Computed values

Q: What does HSE06 give for the Zr-Zr pair (Zr<sub>Hf</sub>–Zr<sub>Hf</sub>) in orthorhombic HfO<sub>2</sub> [#29] (charge -1, spin 1/2, about C1 symmetry, nucleus: O with 2 Hf at 2.01 to 2.08 Å and 1 Zr at 2.19 Å, 3.58 Å from the atom with the most spin) (remark: the electron may be partly the host's own)?
A: The l = 1 component of the spin population in the atom's PAW sphere is 0.018 electrons.